Computed values

According to HSE03, W2SeTe3 in P3m1 has a calculated minimum vertical band gap of 0.681 eV. According to HSE06@PBE, orthorhombic Al1 B2 In1 P4 in Amm2, No. 38 (uniaxial strain ∥ [001]: -1%) has a calculated minimum vertical band gap of 1.062 eV.